DFT results

Crystal & Space group & System & Method & Component of the lattice thermal conductivity tensor along c at 300 K (DFT-HSE06, BTE) [W/(m K)] \\
\hline
GeSi7 & P-43m & temperature: 300 & HSE06 & 70.88 \\